Simulation summary

Within binary-encounter-Bethe (BEB) theory on Hartree-Fock orbitals with an ωB97M-V threshold, gaseous In(allyl)Me2 (name: (allyl)dimethylindium) (remark: not checked against measurements) is found to have a total electron-impact ionization cross section at 70 eV of 17.7 Å², a total electron-impact ionization cross section at 100 eV of 17.2 Å², a total electron-impact ionization cross section at 200 eV of 13.7 Å², a total electron-impact ionization cross section at 500 eV of 8.14 Å² and a total electron-impact ionization cross section at 1000 eV of 4.97 Å².
Within LAK on r2SCAN geometries, InP (F-43m) with Bi on 3.12% of the P sites (6.1×10²⁰ cm⁻³) (periodic array of neutral dopants, at the undoped r2SCAN+rVV10 lattice, no spin-orbit coupling) (remark: not checked against measurements) is found to have a ratio of free-carrier concentration in the host bands to dopant concentration of 0.00.
Within RPBE on r2SCAN+rVV10 geometries, Sn adatom on free-standing 1L 1H-WS2 with one V_W point defect (remark: not checked against measurements; leaving the opening costs more) is found to have an E_b for penetration through the sheet, from the most stable site of 1.77 eV.
Within HSE06, the Co(i) defect in anatase titanium dioxide (#141) (remark: this charge state isn't settled) is found to have a nearest-neighbour distance d_NN of Co (neighbour: O), charge +5 of 1.76 angstrom, a nearest-neighbour distance d_NN of Co (neighbour: O), charge +4 of 1.79 angstrom, a nearest-neighbour distance d_NN of Co (neighbour: O), charge +3 of 1.85 angstrom and a nearest-neighbour distance d_NN of Co (neighbour: O), charge +2 of 1.97 angstrom.
Within ωB97M-V/SMD//B3LYP-D4 with no outer waters, the aqueous conversion of [Hf(C4H3O6)(OH)2(H2O)]⁻ (distorted octahedral, singlet, ligand bound by 1 alcohol O and 2 carboxyl O, protonated at alcohol O) to [Hf(C4H3O6)(OH)2(H2O)2]⁻ (pentagonal bipyramidal, singlet, ligand bound by 1 alcohol O and 2 carboxyl O, protonated at alcohol O) (balanced by liquid water; ligand, in any protonation state: L-tartrate) (remark: not checked against measurements) is found to have a standard-state Gibbs free energy change (25 °C) of 9.8 kJ mol⁻¹.
Within r2SCAN+rVV10, layered hexagonal (held flat) GaN with B on 6.25% of the cation sites (stress-free, one quasi-random Ga45B3N48 cell) is found to have an effective coordination number of gallium of 3.4, a mean bond length at Ga sites of 1.913 angstrom, an effective coordination number of boron of 3.0, a mean bond length at B sites of 1.513 angstrom, an effective coordination number of nitrogen of 3.0 and a mean bond length at N sites of 1.839 angstrom.
Within transition-state theory on r2SCAN+rVV10, the etch step *ReF5 + *F → ReF6(g) (the Re is an adatom, and takes F from the terrace) on Re(0001) with 3.8 F per nm² on its terrace (1.05 nm² cell) (remark: not checked against measurements; a higher saddle may lie on the way; the products lie above the transition state) is found to have a log10[k(25 °C)/s⁻¹] for crossing the barrier of -10.9, a log10[k(250 °C)/s⁻¹] for crossing the barrier of -0.8 and a log10[k(600 °C)/s⁻¹] for crossing the barrier of 4.6.
Within a collision-limit estimate on r2SCAN-D4//PBE0-D3(BJ), the gas-phase reaction Ga(nacnac)3 → Ga(nacnac)2 + nacnac (nacnac: N,N'-dimethyl-2,4-pentanediiminato) (remark: not checked against measurements; the program warned about an electronic state) is found to have an upper-bound log10 k(p→∞) at 200 °C, with k in s⁻¹ of -4.4, an upper-bound log10 k(p→∞) at 300 °C, with k in s⁻¹ of 0.4 and an upper-bound log10 k(p→∞) at 400 °C, with k in s⁻¹ of 3.7.
the polar dissociation of an isolated CI4 molecule to CI3⁺ and I⁻ by electron impact was studied in PBE0-D3(BJ)//ωB97X-D3(BJ) (remark: not checked against measurements), where its minimum energy thermochemically required for the reaction at 0 K equals 6.02 eV.
Within r2SCAN, hafnium oxide (#14) (baddeleyite form with β = 100° and a < b < c, stretched by the same strain in all directions in the (010) plane, thickness unconstrained) is found to have a minimum acoustic tensor eigenvalue ρv² under 4% biaxial strain of 43.2 GPa.
F on C's site next to a vacancy of Si in 4H-SiC (P63mc) (4H polytype, charge +1, spin 1, on the hexagonal site of Si and the quasi-cubic site of C, about Cs symmetry, nucleus: Si with 4 C at 1.83 to 1.90 Å, 1.83 Å from the atom with the most spin, mean of 2 alike, the lower in isotropic coupling's size of 2 such) was studied in r2SCAN on HSE06 geometries, where its Voronoi spin population of the atom equals 0.009 electrons.
Within r2SCAN with HSE06 band edges, the B(Zr) defect in polar orthorhombic zirconia (at chemical potentials of 0 eV (B) and 0 eV (Zr) with respect to the elemental reference phases) (remark: not checked against measurements) is found to have a formation energy E_f of the defect with charge +3 for a Fermi level at the top of the valence band of 4.70 eV, a formation energy E_f of the defect with charge +2 for a Fermi level at the top of the valence band of 5.19 eV, a formation energy E_f of the defect with charge +1 for a Fermi level at the top of the valence band of 6.02 eV, a formation energy E_f of the defect with charge -1 for a Fermi level at the top of the valence band of 8.35 eV and an E_form (E_F at midgap) of 5.60 eV.
Within rev-vdW-DF2, *SiBr3N(CH3)2 → *N(CH3)2 + *SiBr3 on the Si-terminated (10-12) facet of TaSi2 (remark: this method missed its lab check) is found to have a transition-state energy relative to the adsorbed reactant of 1.00 eV and an E_TS − E(gas-phase reactant) of 0.21 eV.
Within transition-state theory on rev-vdW-DF2//r2SCAN+rVV10, the reaction N-H* + Hf(NO3)4 → N-Hf(NO3)3* + HNO3 on AlN(0001) with 3/4 ML NH2 and 1/4 ML NH3 on the top-layer Al atoms (1.00 nm² surface unit cell, gas-phase pressure of 10 Pa) (remark: this method missed its lab check on sticking probabilities; a higher saddle may lie on the way; an upper limit; the adsorbed molecule has a nearly broken bond; the polar slab has an unscreened field) is found to have a log10 of the net turnover frequency in s⁻¹ at 150 °C, neglecting competing reactions of -16.8, a log10 of the net turnover frequency in s⁻¹ at 250 °C, neglecting competing reactions of -14.1, a log10 of the net turnover frequency in s⁻¹ at 350 °C, neglecting competing reactions of -12.2 and a log10 of the net turnover frequency in s⁻¹ at 450 °C, neglecting competing reactions of -10.8.
the Al vacancy on Al/Ni-terminated D513 Ni2Al3(01-11) (most stable bulk-truncated termination) was studied in r2SCAN (remark: this method missed its lab check on pure metals' adatoms; its lowest form is Ni vacancy plus Ni on Al's site; a lower form of the defect may exist; this ideal face wouldn't be stable in equilibrium), where its energy barrier to migration parallel to [100] equals 0.61 eV, its activation energy for diffusion along [100] (formation + migration), stoichiometric crystal at 300 °C equals 2.21 eV, its saddle-point energy for migration along [100] relative to the path's lowest metastable state equals 0.57 eV, its migration barrier across [100] equals 1.50 eV, its total activation energy of diffusion (E_form + E_mig), direction perpendicular to [100], stoichiometric crystal at 300 °C equals 3.10 eV and its migration energy barrier E_m across [100] with respect to the path's lowest metastable configuration equals 1.46 eV.
Within transition-state theory on optB88-vdW//r2SCAN+rVV10, ZrCl4 adsorbed on a full inhibitor layer of aniline (bound by aniline → C6H6N* + ½ H2; 2.0 per nm²), less one molecule per cell, on W(110) (clean surface) (surface cell area 1.48 nm²) (remark: not checked against measurements; with estimated vibrations) is found to have an Arrhenius activation energy for molecular desorption (250 °C) of 3.35 eV, a log10 k_des (k_des in s⁻¹) for desorption of the intact molecule at 150 °C of -22.2, a log10 k_des (k_des in s⁻¹) for desorption of the intact molecule at 250 °C of -14.6 and a log10 k_des (k_des in s⁻¹) for desorption of the intact molecule at 350 °C of -9.4.
Within LDA, wurtzite-type Al0.67Sc0.33N containing O at 12.5% of anion sites and charge-balancing cation vacancies at 4.17% of cation sites (stress-free, Al30Sc16N42O6 SQS supercell, one configuration) is found to have a clamped static relative permittivity perpendicular to the c axis of 9.42 and a static dielectric constant along c at fixed strain of 13.65.
the gas-phase electron-impact dissociative ionization MnO + e⁻ → Mn⁺ + O + 2e⁻ was studied in ωB97M-V//ωB97X-D3(BJ) (remark: not checked against measurements), where its minimum energy thermochemically required for the reaction at 0 K equals 11.06 eV.
the reaction RhCp(CO)2* + O* → RhCp(CO)* + CO2* on Rh(211) was studied in optB88-vdW//rev-vdW-DF2 (remark: this method puts whole depositions too far uphill; a bond is so stretched that an adsorbate may be little more than its pieces), where its Δ_rE for separately adsorbed species equals 0.38 eV.
Within r2SCAN, an O atom (bonded to 2 Ga and 1 Zn; 3.58 Å from the defect) at interstitial H (charge +1; as a hydroxyl; nearest metals Ga at 2.4 Å, Zn at 2.6 Å, Ga at 2.6 Å, In at 2.7 Å and In at 2.7 Å) in non-crystalline InGaZnO4 formed by cooling at 270 kelvin per picosecond (remark: not checked against measurements; a learned potential made the glass; without the cell's charged background, about 0.2 eV higher per unit of positive charge; with the core hole its sign may differ) is found to have a ΔE_B(O 1s, initial state) with respect to the pristine-film O average of -0.06 eV and an initial-state chemical shift of the O 1s XPS binding energy from the same atom's defect-free value of 0.17 eV.
Within rev-vdW-DF2//r2SCAN+rVV10, the reaction H(g) → H(surface) on previously adsorbate-free (111) face of bixbyite-structure In2O3 carrying 2.3 hydrogen adatoms per square nanometer (1.78 nm² supercell) (remark: not checked against measurements; electrons probably enter the slab's conduction band, so it's sensitive to the cell and method) is found to have an average reaction energy from zero to this coverage of -3.06 eV.
Within DLPNO-CCSD(T)/CBS//B3LYP-D4 plus ωB97M-V/SMD solvation, the bond-cleaving attack of F⁻ in water on the Ge–N bond of Ge(OH)3-NH2 (a model cluster for an oxidized Ge nitride surface) (associative attack at 1 molar etchant, with 3 more water molecules included explicitly) (remark: this method missed its lab check) is found to have a Gibbs free energy of the reactant complex relative to the separated reactants at 25 °C of 22.4 kJ mol⁻¹, a first transition-state free energy referenced to the reactants at infinite separation (germanium–fluorine bond formation, 25 °C) of 36.1 kJ mol⁻¹, a G(first intermediate, adduct) − G(separated reactants) at 25 °C of 24.1 kJ mol⁻¹, a Gibbs energy ΔG of transition state 2 (transfer of hydrogen) relative to the infinitely separated reactants at 25 °C of 52.3 kJ mol⁻¹, a ΔG(separated reactants → adduct Int2) at 25 °C of 43.8 kJ mol⁻¹ and a free energy of the third activated complex (H transfer) relative to the sum of the individual reactant free energies at 25 °C of 44.5 kJ mol⁻¹.
The reaction H2S(g) → SH* + H* (dissociative adsorption) at two atoms of one trimer (bare As and bare As) on bare InAs(111)B surface in its (2×2) phase (1.92 nm² supercell) was studied in ωB97M-V//r2SCAN+rVV10 (remark: not checked against measurements), where its binding energy before reaction (negative if bound) equals -0.27 eV.
Within scalar-relativistic r2SCAN, the isolated neutral Mg–Tl diatomic system (lowest-energy electronic solution found) is found to have an E_HOMO at R = 2 Å of -4.01 eV, an E_HOMO at R = 2.2 Å of -3.78 eV, an E_HOMO at R = 2.4 Å of -3.58 eV, an E_HOMO at R = 2.6 Å of -3.41 eV and an E_HOMO at R = 2.8 Å of -3.27 eV.